First-principles data

With HSE12s, we obtain for BeCu2GeS4 (space group I-4) (-1% biaxial strain in the (001) plane) an onset of strong absorption (10 per μm) of 3.227 eV, a reflectance at 589 nm of 21.73 %, a refractive index at 589 nm of 2.747, an extinction coefficient at 589 nm of 0.000, a refractive index at 193 nm of 2.837 and an extinction coefficient at 193 nm of 1.085.

Calculations on orthorhombic TiTa$_3$B$_4$ (space group Pmm2) with PBEsol yield an energy of formation of -0.89 eV/atom.

With PBEsol, we obtain for monoclinic In$_4$Ga$_2$AlAs$_7$ (space group C2) (-1.6% equibiaxial strain in (001)) (remark: doubtful: the gap is so narrow that the bands may be inverted) a hole mass (harmonic mean over directions) of 0.046 m_e.

With r²SCAN, we obtain for monoclinic CuBi$_2$O$_6$ (space group C2) a density of states within about 0.2 eV of the Fermi level of 0.123 states/eV per atom, a spin polarisation near the Fermi level of -61.41 % and a largest spin moment on one atom of 0.650 μB.

With MS-B86bl, we obtain for monoclinic HfTi$_2$PdNi$_3$P$_4$ (space group Pm) an energy of formation of -0.94 eV/atom.

Calculations on cubic TiTcNiAl (space group F$\bar{4}$3m) with PBEsol yield a lowest optical phonon at the zone centre (negative if imaginary) of 224.9 cm⁻¹.

Calculations on rhombohedral CoNiGe$_2$Si$_2$ (space group R3m) (+3% equibiaxial strain in (0001)) with r²SCAN yield a strain normal to the (0001) plane of -2.118 %.

With TM, we obtain for GaAlAs2 (space group P3m1) a calculated smallest direct gap of 1.074 eV.

Calculations on Zr4ZnC2Bi (space group P-6m2) (+1% biaxial strain in the (10-10) plane) with MACE-MPA-0 (machine-learned potential) yield an energy relative to the unstrained cell of 2.053 meV/atom and a mean in-plane stress, positive in tension of 1.822 GPa.

With r²SCAN+D3(BJ), we obtain for cubic K$_2$SnI$_6$ (remark: doubtful: it includes the strain energy of another functional's geometry) an energy of formation of -1.21 eV/atom.

With BEEF-vdW, we obtain for tetragonal Ba$_2$CoNaN (space group P4/mmm) an elastic constant C33 of 162.0 GPa, an elastic constant C44 of 16.49 GPa, a Poisson's ratio (Hill average) of 0.271, a longitudinal speed of sound in a polycrystal of 3.777 km/s, a transverse speed of sound in a polycrystal of 2.118 km/s and an elastic Debye temperature of 236.9 K.

With PET-MAD-S 1.6 (machine-learned potential), we obtain for orthorhombic Ti$_3$MoAl$_2$ (space group Cmmm) (remark: without LO-TO splitting) a top optical phonon of 372 cm-1.

When As2Se3 (phase not stated) at ambient pressure is measured, the optical gap is 1.78 eV (single crystal, 298 K, photon energy where absorption coefficient is 100 cm-1). Calculations on monoclinic arsenic selenide (space group C2/m) (3 GPa) with B3LYP yield a calculated band gap of 1.33 eV.

With r²SCAN, we obtain for monoclinic MoWCoNi$_2$Si$_4$ (space group C2) (C2 atomic arrangement with 0% mixed pairs) a volume of 13.9 Å³/atom.

Calculations on tetragonal YLi$_2$Sn$_2$ (space group P4/nmm) with r²SCAN (remark: doubtful: it relaxed to a cell whose proportions differ from the given one's by over 8%; without LO-TO splitting) yield a top optical phonon of 514 cm-1.

With MACE-MPA-0 (machine-learned potential), we obtain for PbMg5Se6 (space group C2/m) a volume of 22.5 Å³/atom.

Calculations on monoclinic Ti$_4$Mo$_3$ (space group C2/m) (-1.5% equibiaxial strain in (100)) with PBEsol yield a density of states within about 0.2 eV of the Fermi level of 1.250 states/eV per atom, an energy relative to the unstrained cell of 4.787 meV/atom and a mean in-plane stress, positive in tension of -3.082 GPa.

Calculations on Nb2Pd7 (space group C2/m) with r²SCAN yield a density of states within about 0.2 eV of the Fermi level of 0.616 states/eV per atom.

With HSE06, we obtain for orthorhombic PtCu$_5$ (space group Cmmm) (5 GPa) a density of states within about 0.2 eV of the Fermi level of 0.208 states/eV per atom.

Calculations on Bi4SeSTe4 (space group Pm) with r²SCAN+D3(BJ) yield a mean electron mass of 0.20 m_e.

Calculations on tetragonal MgSn$_3$O$_4$ (space group P4mm) with rev-vdW-DF2 yield a mean electron mass of 0.49 m_e.

Calculations on CsAgS3 (space group C2/c) with PBEsol yield a lowest optical phonon at the zone centre (negative if imaginary) of 32.66 cm⁻¹.

Calculations on Au4Ga4Se7Te (space group P3m1) (on the lattice of In4Ga4Se7Te) with r²SCAN+D3(BJ) yield a density of states within about 0.4 eV of the Fermi level of 0.544 states/eV per atom.

With optB88-vdW, we obtain for Fe2Pd3Ni (space group C2/m) a calculated band gap of 0.00 eV.

Calculations on rhombohedral MoTe$_2$F (space group R$\bar{3}$m) with PET-OMat-S (machine-learned potential) (remark: without LO-TO splitting) yield a top optical phonon of 209 cm-1.

With PBEsol+DMFT, we obtain for trigonal CsScMnCl$_6$ (space group P312) (using the CsScMnBr$_6$ cell parameters) a calculated band gap of 3.51 eV.

Calculations on trigonal SrMg$_5$P$_4$ (space group P$\bar{3}$m1) (strained +2.25% in shear between [11$\bar{2}$0] and [0001]) with HSE06 yield a calculated smallest direct gap of 2.646 eV, an energy relative to the unstrained cell of 1.235 meV/atom and a shear stress of 0.829 GPa.

Calculations on rhombohedral CuNiO$_2$ (space group R$\bar{3}$m) (using the CuFeO$_2$ cell parameters) with PBEsol yield a density of states within about 0.2 eV of the Fermi level of 0.602 states/eV per atom, a mean Fermi velocity of 2.236 10⁵ m/s, a spin polarisation near the Fermi level of 73.76 % and a largest spin moment on one atom of 0.687 μB.

Calculations on tetragonal MgLi$_2$SiS$_4$ (space group I$\bar{4}$2m) with r²SCAN yield a shear modulus (Hill average) of 21.26 GPa, a Young's modulus (Hill average) of 55.35 GPa, an elastic constant C11 of 71.15 GPa, an elastic constant C12 of 44.91 GPa and an elastic constant C13 of 34.37 GPa.

With HSE06, we obtain for triclinic CaTi$_2$O$_5$ (space group P$\bar{1}$) (using the CaGe$_2$O$_5$ cell parameters) a calculated smallest direct gap of 4.666 eV and a median energy of the optical transitions of 8.775 eV.

With PBEsol, we obtain for tetragonal RhAl$_2$Cu$_2$ (space group P4/m) (-1% equibiaxial strain in (001)) a volume of 12.9 Å³/atom.

Calculations on trigonal Ti$_6$In$_2$N (space group P$\bar{3}$m1) with TM (remark: doubtful: the average over energy may be far from the value at the Fermi level itself, and can even change the other way) yield a density of states within about 0.2 eV of the Fermi level of 1.171 states/eV per atom.